First-principles data

formula & case & method & remark & result \\
\hline
β-Si3N4(0001) with 6.0 NH2 and 6.0 NH per nm² & band of the antisymmetric N-H stretch of weakly hydrogen-bonded NH2 bonded to Si (3 modes per cell) at the reacting site before the step N-H* + Ru(EtCp)(dmpd) → N-Ru(EtCp)* + Hdmpd (dmpd = 2,4-dimethylpentadienyl), 1.5 nm² cell & PBEsol & - & mean bond distance of the stretching bonds 1.023 Å \\
amorphous In-Ga oxide (In:Ga = 1:1) & Ga atom (bonded to 5 O; 3.74 Å from the defect) at an O vacancy with one H 3.2 Å away (charge -1; as H on metal; the missing O was bonded to 3 In and 1 Ga; the metals nearest to the vacant site are Ga at 1.7 Å, In at 1.8 Å, In at 2.5 Å, Ga at 3.6 Å and Ga at 3.7 Å) & r²SCAN & such values missed their lab check; a learned potential made the glass; metals trap two of the electrons, and in HSE06 such forms are almost never as stable as charge +1 & ⁷¹Ga quadrupole coupling constant (C_Q) 12.7 MHz; electric-field-gradient (EFG) asymmetry η 0.57 \\